First-principles data

Crystal; Symmetry; Functional; Result
Cs2CdCrCl6; P4/mmm; r2SCAN+rVV10; "crystal density 3.99 g/cm3; atomisation energy per atom 3.31 eV per atom; total DOS at the Fermi energy 0.195 per eV per atom"
Na2LiYBi2; P-4m2; r2SCAN+rVV10; V/N 32 Å³ per atom
RbCuI2; I-4m2; HSE06 hybrid DFT; calculated min. direct gap 3.15 eV
Cs3Rb2Br2Cl3; I4/mmm; r2SCAN+rVV10; calculated electronic band gap 5.0 eV